Calculated properties

r2SCAN meta-GGA predicts that F6 In1 Na2 Tl1 (space group R3) (shear strain of +4.5% between the [0001] and [11-20] directions) has a mean distance to the nearest neighbour of 2.171 Å, a shortest distance from In to its first shell of neighbours of 2.077 Å and a longest distance from In to its first shell of neighbours of 2.112 Å.